| formula | symmetry | case | functional | remark | result |
|---|---|---|---|---|---|
| rhombohedral ScPt3Ga3 (0001) | #148 | 11.7 Å film | optPBE-vdW | - | electron work function 3.27 eV |
| orthorhombic Mg4La2PtAg (010) | #38 | 11.0 Å film | r2SCAN+SOC | - | mean density of states in a window of roughly ±0.2 eV centred on EF 0.666 states/eV per atom |
| NbNi2Sn | Fm-3m | neutral Sn-on-Nb antisite, 32-atom cell, from the pure elements | r2SCAN meta-GGA | - | E_form 1.28 eV |
| tetragonal Ti3Pt2Ga | #123 | substitutional Ge on the Ga site (Ge_Ga), 1 in 4 | r2SCAN+rVV10+SOC | - | mean density of states in a window of roughly ±0.4 eV centred on EF 0.894 states/eV per atom |
| MoVS3Se | P1 | Ta substituting for Mo (next to 4 S and 2 Se), 1 in 4 | vdW-DF | - | mean density of states in a window of roughly ±0.4 eV centred on EF 0.594 states/eV per atom; spin polarization near the Fermi level -3.94 %; net spin magnetization integrated over the cell 1.576 μB; largest atomic spin magnetic moment 0.517 μB |
| rhombohedral Ag2CuAl2 | #160 | - | EAM (force field) | - | elastic tensor component C44 29.88 GPa; Poisson's ratio (Hill) 0.355; speed of sound (longitudinal, polycrystalline) 4.644 km/s; isotropic aggregate VS 2.201 km/s; Debye temperature from elastic constants 292.8 K |
| orthorhombic WPd2 (100) | #71 | 4.1 Å film | GGA-PBEsol | - | surface energy σ 2.65 J m⁻² |
| orthorhombic BaCu3InS4 | #40 | substitutional Ge on the In site (Ge_In), 1 in 4 | PET-OMAD-S (machine-learned potential) | - | substitution energy E_sub 0.97 eV |
| trigonal SrCa3Cu4 | #156 | substitutional Sc on the Ca site (Sc_Ca) (site 3 of 3), 1 in 12 | r2SCAN+D3(BJ)-ATM | - | mean density of states in a window of roughly ±0.4 eV centred on EF 0.610 states/eV per atom |
| orthorhombic Sn2ZnO3 | #59 | - | SOGGA | - | hole effective mass (harmonic mean over directions) 0.568 m0 |
| Ca2Pd6Sn | P-3 | - | r2SCAN+D3(BJ)-ATM | - | mean density of states in a window of roughly ±0.4 eV centred on EF 0.359 states/eV per atom |
| orthorhombic Ca6HfSe5S3 | #42 | - | PET-OMAD-S (machine-learned potential) | - | Hill-averaged shear modulus GH 30.40 GPa; modulus of elasticity (Hill average) 75.24 GPa; max. Γ phonon freq. (computed cell) 279.1 1/cm; E_mix (ref. Ca6HfS8 and Ca6HfSe8, both Fm-3m) 8.014 meV per atom; Poisson's ratio (Hill) 0.237; speed of sound (longitudinal, polycrystalline) 4.702 km/s |
| BaInAuGe2 | I4mm | Sn substituting for Ge, 1 in 10 | r2SCAN meta-GGA | - | mean density of states in a window of roughly ±0.4 eV centred on EF 0.349 states/eV per atom |
| monoclinic AlIn2GaP3Sb | #6 | - | HSE06 hybrid DFT | - | calculated bandgap 1.11 eV |
| monoclinic In4Ga3AlAs8 | #6 | neutral missing In atom (v_In) (site 3 of 4), 32-atom cell | GGA-PBEsol | doubtful: the moment doesn't fit the electron count, so bands are partly filled on this k-mesh | net spin magnetization integrated over the cell 0.781 μB; largest atomic spin magnetic moment 0.157 μB |
| monoclinic WPO5 | #15 | substitutional Sb on the P site (Sb_P), 1 in 4 | r2SCAN meta-GGA | - | average distance from the dopant site to its 4 nearest neighbors 2.089 angstrom; change in average atomic volume -2.091 % |
| cubic pyrochlore calcium pyrotantalate | - | - | PBEsol0 | - | calculated widest gap in the density of states around EF 4.506 eV; calculated E_LUMO − E_HOMO 4.506 eV |
| tetragonal Mg2Sc2Au3Zn | #115 | substitutional Ag on the Mg site (Ag_Mg), 1 in 8 | HSE06 hybrid DFT | doubtful: it includes the strain energy of another functional's geometry | substitution energy E_sub 0.70 eV |
| chalcopyrite AgAlS2 | I-42d | W substituting for Al, 1 in 10 | r2SCAN meta-GGA | - | substitution energy E_sub 4.44 eV |
| InAl4N2P3 | R3m | - | HSE06 hybrid DFT | - | calculated bandgap 0.59 eV |
| monoclinic IrNiCuAg4 | #8 | - | MACE-MPA-0 (machine-learned potential) | - | mean atomic volume 15.5 Å3/atom |
| cubic Co4InS8 (001) | #216 | 4.8 Å film | rMS-RPBEl | - | mean density of states in a window of roughly ±0.2 eV centred on EF 0.234 states/eV per atom; spin polarization near the Fermi level -84.37 %; largest atomic spin magnetic moment 0.701 μB |
| Ba2LaRh | P4/nmm | (101) surface, 8.0 Å film | SOGGA | - | calculated bandgap 0.00 eV |
| trigonal Mg2Cd2S3Te | #156 | - | PET-OMat-S (machine-learned potential) | - | incompressibility 46 GPa |